{"compound": "orthorhombic Ta2Ga5Co", "space_group": "C222, No. 21", "method": "MACE-MPA-0 (machine-learned potential)", "bulk modulus [GPa]": 155}
{"compound": "cubic Mn3ZnC", "space_group": "Pm-3m, No. 221", "method": "DFT-PBEsol", "remark": "without LO-TO splitting", "highest Γ-point phonon frequency [cm^-1]": 750}
{"compound": "orthorhombic MgZnTe2", "space_group": "Pmc21, No. 26", "system": "(100) in-plane biaxial strain of -2.4%", "method": "DFT-r2SCAN", "a [angstrom]": 4.529, "lattice parameter b [angstrom]": 7.541, "lattice constant c [angstrom]": 7.119, "mass density [g/cm³]": 4.710, "average nearest-neighbor distance [angstrom]": 2.669, "shortest Mg–neighbor distance in the first coordination shell [angstrom]": 2.759}
{"compound": "trigonal In2AlP2As", "space_group": "P3m1, No. 156", "system": "(0001) in-plane biaxial strain of -3%", "method": "DFT-HSE06", "calculated electronic band gap [eV]": 1.9}
{"compound": "CaCu2AlS4", "space_group": "I-42m", "method": "DFT-PBEsol", "lowest zone-center optical phonon frequency (negative if imaginary) [cm^-1]": 37.38}
{"compound": "monoclinic SnGe3Se2STe", "space_group": "Pm, No. 6", "method": "DFT-PBEsol", "remark": "doubtful: it includes the strain energy of another functional's geometry", "formation energy referenced to the Pm phases of SnGe3Se3Te and SnGe3S3Te [meV/atom]": 4.468}
{"compound": "hexagonal Cs3AgTe", "space_group": "P63/m, No. 176", "method": "DFT-PBEsol", "volume [Å³/atom]": 46}
{"compound": "NaAuCdS2", "space_group": "P3m1", "method": "r²SCAN+D3(BJ)", "remark": "doubtful: it includes the strain energy of another functional's geometry", "formation energy per atom [eV/atom]": -0.7}
{"compound": "trigonal Hf4SnS6Se4", "space_group": "P3m1, No. 156", "method": "r²SCAN+D3(BJ)-ATM", "calculated smallest direct gap [eV]": 1.648}
{"compound": "orthorhombic PbGe3Si", "space_group": "Imm2, No. 44", "system": "under uniaxial strain of +3% in the [010] direction", "method": "r²SCAN+SOC", "DOS within ~0.2 eV of E_F [states/eV per atom]": 0.078}
{"compound": "rhombohedral NiCrF6", "space_group": "R-3, No. 148", "system": "constrained to the NiMoF6 lattice", "method": "DFT-PBEsol", "lowest zone-center optical phonon frequency (negative if imaginary) [cm^-1]": 95.97}
{"compound": "cubic NaCaCdAs", "space_group": "F-43m, No. 216", "method": "HSEsol", "volume [Å³/atom]": 24}
{"compound": "tetragonal ZnSnSb2", "space_group": "I-42d, No. 122", "system": "(110) in-plane biaxial strain of +0.75%", "method": "DFT-PBEsol", "strain energy [meV/atom]": 0.937, "mean in-plane normal stress in the tension-positive convention [GPa]": 0.674}
{"compound": "SrPbFeNbO6", "space_group": "F-43m", "method": "LDA+SOC", "remark": "not the ground state", "DOS within ~0.2 eV of E_F [states/eV per atom]": 0.368, "max. atomic spin moment m_s [μ_B]": 3.402, "magnitude of the largest atomic orbital magnetic moment [μ_B]": 0.044}
{"compound": "tetragonal AlLaSn", "space_group": "I4/mmm, No. 139", "method": "SevenNet-0 (machine-learned potential)", "volume [Å³/atom]": 27}
{"compound": "Ba2Fe2Rh2BiAs3", "space_group": "C2", "method": "DFT (LDA)", "formation energy per atom [eV/atom]": -0.6}
{"compound": "hexagonal Sn2PbTe3", "space_group": "P6322, No. 182", "method": "DFT-r2SCAN", "remark": "doubtful: the cell and its end members may not have kept one structure", "formation energy referenced to the P63/mmc phases of PbTe and SnTe [meV/atom]": 4.173}
{"compound": "rhombohedral Mg3Zn2O5", "space_group": "R-3m, No. 166", "system": "(0001) in-plane biaxial strain of -0.8%", "method": "GAM", "volume [Å³/atom]": 10}
{"compound": "monoclinic Bi2Te2O7", "space_group": "C2/m, No. 12", "method": "BEEF-vdW", "electron band mass [m0]": 0.71}
{"compound": "monoclinic Al4N2PSb", "space_group": "Pm, No. 6", "system": "under uniaxial strain of +1.5% in the [001] direction", "method": "SevenNet-0 (machine-learned potential)", "strain energy [meV/atom]": 0.975, "axial stress under uniaxial loading (tensile positive) [GPa]": 1.228}
{"compound": "Cs3Ag2I", "space_group": "P4/mmm", "method": "DFT-PBEsol", "m_h* (harmonic average over directions) [m0]": 0.233}
{"compound": "triclinic YLu2ScO6", "space_group": "P1, No. 1", "method": "DFT-PBEsol", "remark": "doubtful", "m_h* (harmonic average over directions) [m0]": 1.591}
{"compound": "trigonal MgCd7SSe7", "space_group": "P3m1, No. 156", "system": "(0001) in-plane biaxial strain of -1.5%", "method": "DFT-HSE06", "lowest zone-center optical phonon frequency (negative if imaginary) [cm^-1]": 17.82}
{"compound": "rhombohedral In5N3P2", "space_group": "R-3m, No. 166", "method": "PET-OMat-S (machine-learned potential)", "volume [Å³/atom]": 16}
{"compound": "trigonal BaLaCd2Sn2", "space_group": "P-3m1, No. 164", "method": "DFT-r2SCAN", "remark": "doubtful: it relaxed to a cell whose proportions differ from the given one's by over 8%", "formation energy per atom [eV/atom]": -0.7}
{"compound": "Zn2SnO4", "space_group": "I-42d", "method": "DFT-HSE06", "calculated smallest direct gap [eV]": 2.705}
{"compound": "InGaS2Se", "space_group": "Cm", "system": "+1.5% biaxial strain in the (001) plane", "method": "DFT-r2SCAN", "calculated electronic band gap [eV]": 0.8}
{"compound": "monoclinic Sn5GeSi3C3", "space_group": "Cm, No. 8", "method": "DFT-r2SCAN", "average Ge nearest-neighbor distance [angstrom]": 2.016, "average Sn nearest-neighbor distance [angstrom]": 2.265}
{"compound": "L12 Pd3Cu", "method": "DFT-PBEsol", "bulk modulus [GPa]": 196}
{"compound": "hexagonal LaIrZn", "space_group": "P-6m2, No. 187", "method": "DFT-HSE06", "remark": "doubtful", "mean Fermi velocity ⟨v_F⟩ [10⁵ m/s]": 4.607}
{"compound": "orthorhombic Ba2TiSnO6", "space_group": "Amm2, No. 38", "method": "AM05", "remark": "doubtful: it includes the strain energy of another functional's geometry", "formation energy per atom [eV/atom]": -2.7}
{"compound": "Cs2RbTlPd2S4", "space_group": "Cm", "system": "+1.12% shear strain between [001] and [010]", "method": "DFT-r2SCAN", "calculated electronic band gap [eV]": 1.4}